Calculated properties

Ni3In2Sb2, (001) surface slab, about 10 Å thick (on the ordered crystal's own axes), with Au for the outermost Ni / DFT (PBE) (remark: doubtful: the average over energy may be far from the value at the Fermi level itself, and can even change the other way) / average DOS within approximately ±0.2 eV of the Fermi level 0.537 states/eV per atom
Mn2Cu3 (C2/m, monoclinic), (100)-oriented surface, 11.0 Å film / PET-OMat-S (machine-learned potential) / surface formation energy 1.8 J/m2
KSbS2 (C2/c, monoclinic), (001)-oriented surface, 11.7 Å film / DFT (PBEsol) / ionization potential 4.7 eV
LiSbSe2, Sn substituting for Sb in a sheet, under +1% of biaxial strain in its plane, 12.5% Sn / TPSS / calculated energy gap between occupied and unoccupied states 0.000 eV
In3P2Sb (P3m1, trigonal), Te_P (site 1 of 2), 1 in 8 / PBE+D4 (remark: doubtful: it includes the strain energy of another functional's geometry) / substitution energy E_sub 0.2 eV
Na3AgIn2 (Fd-3m, cubic), neutral In_Na, 24-atom cell / r2SCAN meta-GGA (remark: doubtful: the average over energy may be far from the value at the Fermi level itself, and can even change the other way) / average DOS within approximately ±0.4 eV of the Fermi level 0.325 states/eV per atom
hexagonal MnCoGe (P6_3/mmc, hexagonal), (11-20)-oriented surface, 4.1 Å film / DFT (PBEsol) / average DOS within approximately ±0.2 eV of the Fermi level 0.868 states/eV per atom / spin polarisation near the Fermi level -14.61 % / maximum spin magnetic moment on a single atom 3.133 Bohr magnetons
CdCuAl4O8 (F-43m, cubic) / DFT (PBE) (remark: doubtful: it includes the strain energy of another functional's geometry) / enthalpy of mixing ΔH_mix from the Fd-3m end members CuAl2O4 and CdAl2O4 15.77 meV per atom
NiB (Cmcm, orthorhombic), (100)-oriented surface, 5.8 Å film / DFT (PBEsol) / average DOS within approximately ±0.2 eV of the Fermi level 0.416 states/eV per atom
Ni2GaAs (Pmc2_1, orthorhombic), (010)-oriented surface, 5.7 Å film / DFT (PBEsol) / E_vac − EF 4.7 eV
NbSiC2 (P6_3mc, hexagonal) / PET-OMAD-S (machine-learned potential) / ΔHf 0.1 eV/atom
HfNbZr2Ti2N6 (Pm), V substituting for Zr (site 1 of 2), 1 in 4 / DFT (PBEsol) (remark: doubtful) / net magnetic moment of the simulation cell (spin only) 0.796 Bohr magnetons / maximum spin magnetic moment on a single atom 0.709 Bohr magnetons
HfTiN2 (P4/mmm, tetragonal), (110)-oriented surface, 6.6 Å film / MACE-MPA-0 (machine-learned potential) / surface formation energy 1.3 J/m2
NaCl-type LaSb, neutral V_Sb, 32-atom cell, Sb-rich / MACE-MPA-0 (machine-learned potential) / defect formation energy 2.7 eV
stannite Cu2CdSnS4, neutral Sn_i, 32-atom cell, from the pure elements / DFT (PBEsol) / defect formation energy 2.2 eV
wurtzite ZnO (P63mc), (10-10) surface, 8.5 Å film / DFT-LDA (remark: doubtful: it includes the strain energy of another functional's geometry) / surface formation energy 1.0 J/m2
Ga3AlN4 (P3m1), (11-20) surface, 6.4 Å film / HSE06@PBE / ionization potential 6.8 eV
wurtzite AlN (P63mc), neutral N vacancy, 36-atom cell, N-rich / RPBE (remark: doubtful: it includes the strain energy of another functional's geometry) / defect formation energy 6.0 eV
LiMgN, (101) surface slab, about 12 Å thick, with K for the outermost Li / DFT (PBE) (remark: doubtful: the gap is so narrow that the bands may be crossed or inverted) / calculated band-gap energy 0.0 eV
Tl6TaNbS4Se4 (Cmm2, orthorhombic) / DFT (PBE) (remark: doubtful) / me* 1.02 m₀
Ta2WMo (Immm) / DFT (PBEsol) / a-axis lattice constant 3.202 Å / lattice parameter b 4.587 Å / c 8.955 Å / volumetric mass density 16.21 g/cm3 / nearest-neighbor distance averaged over all atoms 2.746 Å / shortest nearest-neighbor distance 2.740 Å
Sc2In2AlN5 (Imm2, orthorhombic) / PET-MAD-S 1.6 (machine-learned potential) / ΔHf -1.1 eV/atom
HfSn2S6 (R-3, rhombohedral) / HSE06@PBE / calculated min. direct gap 1.887 eV
LiBeAs (P4/nmm, tetragonal), (100)-oriented surface, 11.2 Å film / HSE06 hybrid DFT / calculated band-gap energy 1.8 eV